First-principles data

Compound & Space group & Case & Method & Remark & Result & expt. \\
\hline
Ta$_6$MnFeIr$_8$ intermetallic & Immm & - & DFT (PBEsol) & - & formation energy -0.54 eV/atom & - \\
Pt$_7$Cu intermetallic & Fm$\bar{3}$m & Mg$_\text{Pt}$ (next to 2 Cu and 10 Pt), sublattice concentration 1/28 & r2SCAN+SOC & doubtful: it includes the strain energy of another functional's geometry & substitution energy -1.96 eV & - \\
C40 TiSi$_2$(0001) surface & P6$_2$22 & 4.4 Å thin film & r2SCAN meta-GGA & - & work function 3.97 eV & TiSi2 (Fddd): work function 4 eV (approximate mid-value of reported values) \\
Cr3Ge & Pm-3n & - & LDA (VWN) & - & density of states within about 0.4 eV of the Fermi level 0.771 states/eV per atom & - \\